First-principles data

YbTlSSe (space group R3m, rhombohedral) by PET-OMat-S (machine-learned potential) (remark: doubtful: it relaxed to a cell whose proportions differ from the given one's by over 8%) => lowest optical phonon at the zone centre (negative if imaginary) 41.28 cm⁻¹
Sc₂S₂Se (space group I-4m2, tetragonal) by r2SCAN => lowest optical phonon at the zone centre (negative if imaginary) 61.14 cm⁻¹